Computed values

Compound; Space group; System; Functional; Remark; ΔE_sub [eV]
monoclinic GeSi₂N₄; Pm; substitutional O impurity at the N site (ON) (site 4 of 8), 1 out of 16; PBE; -; 0.02
orthorhombic VMo₃S₈; Pmm2; substitutional Re impurity at the Mo site (Re(Mo)) (site 1 of 3), 1 out of 6; r2SCAN+D3(BJ)-ATM+SOC; doubtful: it includes the strain energy of another functional's geometry; 1.43